HSE06 on r2SCAN geometries run on amorphous InGaZnO4 (cooled at 270 K/ps), Ga atom (bonded to 5 O; to 4 O without the defect; 2.56 Å from the defect) at interstitial H (charge -1; as a hydroxyl; nearest metals Ga at 2.5 Å, Ga at 2.6 Å, Zn at 2.6 Å, Ga at 2.8 Å and Zn at 2.9 Å) (remark: such values missed their lab check; a learned potential made the glass; it may ionize in a larger cell; metals trap two of the electrons, and in HSE06 such forms are almost never as stable as charge +1) finished: C_Q(⁷¹Ga) = 27.2 MHz